| compound | system | functional | remark | result |
|---|---|---|---|---|
| Ru (0001), bare | reaction Ru(EtCp)2 → C14H17Ru* + H* (by C-H scission; Ru(EtCp)2 = bis(ethylcyclopentadienyl)ruthenium) at a full inhibitor layer of diethyl sulfide (bound by Et2S → C2H5S* + C2H5*; 2.5 per nm²), lateral cell area: 1.57 nm² | r2SCAN+rVV10 | an unconfirmed saddle; the inhibitors move aside, over an unknown barrier | Bader charge of the reacting Ru atom at the transition state 0.11 e; Bader charge of the reacting C atom at the transition state -0.23 e; Bader charge of the reacting H atom at the transition state -0.05 e |
| bare Pt(111) | reaction Ru(tmm)(CO)3 → Ru(tmm)(CO)2* + CO* (Ru(tmm)(CO)3 = tricarbonyl(trimethylenemethane)ruthenium) at a full inhibitor layer of (dimethylamino)trimethylsilane (bound by SiMe3(NMe2) → SiC5H14N* + ½ H2; 1.8 per nm²), less one molecule per cell,, 1.67 nm² cell | r2SCAN+rVV10 | - | Bader charge of the reacting Ru atom at the transition state 0.69 e; Bader charge of the reacting C atom at the transition state 1.03 e |
| Cu (111), bare | reaction RuO4 → RuO3* + O* at a full inhibitor layer of acetylacetone (enol) (bound by Hacac → C5H7O2* + ½ H2; 2.7 per nm²), less one molecule per cell,, lateral cell area: 1.48 nm² | r2SCAN+rVV10 | - | Bader charge of the reacting Ru atom at the transition state 1.45 e; Bader charge of the reacting O atom at the transition state -1.04 e |
| amorphous Al₂O₃ with 7.2 OH per 100 Å² of surface | reaction O-H* + Ru(tmm)(CO)3 → O-Ru(CO)3(tmm·H)* (Ru(tmm)(CO)3 = tricarbonyl(trimethylenemethane)ruthenium) at a full inhibitor layer of acetylacetone (enol) (bound by Hacac + OH* → C5H7O2* + H2O; 3.6 per nm²), less one molecule per cell,, lateral cell area: 1.11 nm² | r2SCAN+rVV10 | an unconfirmed saddle; one patch of a glass that a learned potential made; the slab has a lower form | Bader charge of the reacting Ru atom at the transition state 1.06 e; Bader charge of the reacting C atom at the transition state -0.21 e |
| Mo (110), bare | reaction Ru(EtCp)(NC4H4) → Ru(EtCp)* + NC4H4* (Ru(EtCp)(NC4H4) = (ethylcyclopentadienyl)(pyrrolyl)ruthenium), lateral cell area: 1.12 nm² | r2SCAN+rVV10 | - | Bader charge of the reacting Ru atom at the transition state -0.13 e; Bader charge of the reacting N atom at the transition state -1.17 e |
| amorphous SiO2 with 4.1 OH per nm², carrying the product of O-H* + Ru(tmm)(CO)3 → O-Ru(CO)3(tmm·H)* | reaction Ru(CO)3(tmm·H)* + H2 → Ru(CO)2(tmm·H)(H2)* + CO, 1.45 nm² cell | r2SCAN+rVV10 | one patch of a glass that a learned potential made; the slab has a lower form | Bader charge of the reacting Ru atom at the transition state 1.01 e; Bader charge of the reacting C atom at the transition state 1.20 e |
| amorphous TiO₂ with 4.1 OH per 100 Å² of surface | reaction O-H* + Ru(EtCp)2 → O-Ru(EtCp)* + EtCpH (Ru(EtCp)2 = bis(ethylcyclopentadienyl)ruthenium) at a full inhibitor layer of acetylacetone (enol) (bound by Hacac + OH* → C5H7O2* + H2O; 2.0 per nm²), less one molecule per cell,, lateral cell area: 1.46 nm² | r2SCAN+rVV10 | one patch of a glass that a learned potential made | Bader charge of the reacting Ru atom at the transition state 0.77 e; Bader charge of the reacting C atom at the transition state -0.20 e |